Simulation summary

Task: estimate the r2SCAN result for NiCoSi₂ (P2₁).
Answer: ⟨dNN⟩ (Ni site, 13-fold coordination) 2.529 Å